DFT results

[PBEsol] Cu₅Co in #123: S-wave velocity of the polycrystalline material = 2.623 km/s, elastic Debye temperature θD = 392.2 K
[r2SCAN] Mo2RhCu in Pmmm: S-wave velocity of the polycrystalline material = 3.100 km/s, elastic Debye temperature θD = 428.2 K
[PBEsol] Cd₆S₂Te₃Se in #1: S-wave velocity of the polycrystalline material = 1.655 km/s, elastic Debye temperature θD = 179.1 K
[PBEsol] Zn₂CuTi₃ in #99: S-wave velocity of the polycrystalline material = 2.711 km/s, elastic Debye temperature θD = 370.2 K
[PBEsol] ordered Sn₀.₅Ge₀.₂₅Si₀.₂₅ in #25: S-wave velocity of the polycrystalline material = 2.486 km/s, elastic Debye temperature θD = 272.2 K
[MACE-MPA-0+D3(BJ) (machine-learned potential)] Ga₃AlGeAs₂Se in #8: S-wave velocity of the polycrystalline material = 2.393 km/s, elastic Debye temperature θD = 279.7 K
[PET-OMAD-S (machine-learned potential)] ScTiRh4Ge4 in Cmmm: S-wave velocity of the polycrystalline material = 2.185 km/s, elastic Debye temperature θD = 292.0 K
[SevenNet-0 (machine-learned potential)] Ag₂AcBSe₂S₂ in #5: S-wave velocity of the polycrystalline material = 1.702 km/s, elastic Debye temperature θD = 203.7 K
[PET-OMat-S (machine-learned potential)] ordered BaMg₂Se₂.₅S₀.₅ in #5: S-wave velocity of the polycrystalline material = 2.392 km/s, elastic Debye temperature θD = 266.1 K
[PET-MAD-S 1.6 (machine-learned potential)] AlInSiS in Cc: S-wave velocity of the polycrystalline material = 2.818 km/s, elastic Debye temperature θD = 324.3 K
[HISS+SOC] ZnCu₂GeS₃Te in #8: S-wave velocity of the polycrystalline material = 2.640 km/s, elastic Debye temperature θD = 320.3 K
[Stillinger-Weber (force field)] ordered Cd₀.₅Zn₀.₅S₀.₂₅Te₀.₅Se₀.₂₅ in #6: S-wave velocity of the polycrystalline material = 2.271 km/s, elastic Debye temperature θD = 250.9 K
[PBEsol] GeSi₂ in #12: S-wave velocity of the polycrystalline material = 4.138 km/s, elastic Debye temperature θD = 495.3 K
[PBEsol] Cd2PbS2Se in P1: S-wave velocity of the polycrystalline material = 1.791 km/s, elastic Debye temperature θD = 207.4 K
[r2SCAN] W₃Mn₃Si₂ in #155: S-wave velocity of the polycrystalline material = 3.263 km/s, elastic Debye temperature θD = 463.6 K
[HSE06] Zn₂Fe₂Ge in #164: S-wave velocity of the polycrystalline material = 2.689 km/s, elastic Debye temperature θD = 357.3 K